r2SCAN+rVV10 run on adsorbed SiF₄ on a bare β-Ga₂O₃ (010) surface, 0.73 intact molecules per nm² (remark: the surface is metastable, as it has a lower form; at best metastable, as a reacted form is lower in r2SCAN+rVV10) finished: shortest bond from adsorbate F to surface Ga = 1.96 Å, shortest bond from adsorbate Si to surface O = 1.85 Å, largest change in Si-F bond length on adsorption = 0.208 Å